Ru2Rh3 (space group C2/m)
functional: r²SCAN
energy of formation: 0.0 eV per atom

Hg3SeS2(101) surface (space group Cc)
functional: r²SCAN
surface energy: 0.2 J/m²

Rb2Pb2O3 (space group I213), (310) surface
functional: r²SCAN
surface energy: 0.4 J/m²

Cu2ZnSiSe2S2 (space group C2)
functional: r2SCAN+rVV10
density: 4.79 g/cm³
energy above competing phases: 9 meV/atom
cohesive energy: 3.85 eV/atom

CsOsRe2Se4Cl3 (space group Cc)
functional: r2SCAN+rVV10
bulk modulus: 18 GPa

BiCu2O4 (space group I41/a)
functional: r2SCAN+U
bulk modulus: 156 GPa

Ca12MnV7O32 (space group P1)
functional: r²SCAN
density: 3.56 g/cm³
energy above competing phases: 2 meV/atom
cohesive energy: 5.94 eV/atom

Dy2MgZrO6 (space group P21/c)
functional: r²SCAN
energy of formation: -3.7 eV per atom

ScPt12 (space group R-3), non-spin-polarized
functional: r²SCAN
energy of formation: -0.3 eV per atom

Ca2RuO4 (space group Pbca)
functional: HSE
net moment: 0.0 μB per atom

La4AgTe3(121) surface (space group P2/c)
functional: r2SCAN+rVV10
surface energy: 0.7 J/m²

ZnNiAs2O7 (space group P21/c)
functional: r2SCAN+U
density: 4.82 g/cm³
energy above competing phases: 21 meV/atom

Be15NiO16(010) surface (space group P1)
functional: r²SCAN
surface energy: 1.4 J/m²

Zn3Mo2O9 (space group P21/m), start: r²SCAN
functional: G0W0@r2SCAN
least direct gap by G0W0 from r2SCAN: 5.83 eV
excess of the least direct gap over the band gap by G0W0 from r2SCAN: 0.00 eV

CoTeO3(001) surface (space group Pnma)
functional: RPBE
adsorption energy of H by RPBE: 0.54 eV
adsorption energy of OOH by RPBE: 3.893 eV
adsorption energy of H less that of OOH by RPBE: -3.35 eV

beta-ZrSi (space group Cmcm)
functional: r²SCAN
density: 5.62 g/cm³
energy above competing phases: -103 meV/atom
cohesive energy: 6.15 eV/atom
states at Fermi level: 0.24 per eV per atom
experiment: ZrSi (B27, Pnma): density 5.69 g/cm³ (calculated from X-ray cell)

NiAu2GeO4 (space group P2/m)
functional: r2SCAN+U
density: 10.26 g/cm³
energy above competing phases: 22 meV/atom

CaZn2P2 (space group P-3m1)
functional: the study of doping limits (r2SCAN, against HSE06's band edges)
n-type doping limit below the conduction-band bottom: 0.12 eV
p-type doping limit above the valence-band top: -0.78 eV
lower doping limit: -0.78 eV

InAl3P4 (space group P-43m)
functional: r²SCAN
shear modulus: 46 GPa
Young's modulus: 117 GPa

Mg2HgZn2Se5 (space group C2)
functional: DD-r2SCANH with spin-orbit coupling
excess of the least direct gap over the band gap by DD-r2SCANH: 0.00 eV

In16OsNb15O48 (space group R3)
functional: r2SCAN+rVV10
energy of formation: -2.2 eV per atom

BaSi4O9 (space group P321), interstitial Be
functional: r2SCAN, against HSE06's band edges
defect's deepest level, from the nearer band edge: 1.50 eV

ThTa2O7 (space group C2/m)
functional: r²SCAN
depth of the self-trapped hole's level: 2.22 eV
hole self-trapping energy: 0.819 eV

Zr6CoAl2 (space group P-62m), (11-21) surface
functional: r²SCAN
surface energy: 1.8 J/m²

AgZn2AlTe4 (space group I-42m)
functional: HSE06+D3
computed band gap: 2.2 eV

La4Zn3O9 (space group P21/c)
functional: r²SCAN
volume: 16 Å³ per atom

La2NiSb (space group Pnma)
functional: r2SCAN+rVV10
volume: 28 Å³ per atom

Nb2IrB2 (space group Pnnm)
functional: r²SCAN
energy of formation: -0.8 eV per atom

Mg8HgZn3Te12 (space group P1)
functional: an optimally tuned hybrid (PBE-based)
tuned share of exact exchange at short range: 37.5 %
spread of the Wannier function that it's tuned on: 3.04 Å²

Sr4Ti3O10 (space group I4/mmm)
functional: r²SCAN
remark: or more
electron mass in the heaviest direction: 50 mₑ

GeAs4Se8 (space group F-43m)
functional: r2SCAN+rVV10
bulk modulus: 40 GPa

ZnMnCr4S8 (space group F-43m)
functional: r²SCAN
energy of formation: -1.1 eV per atom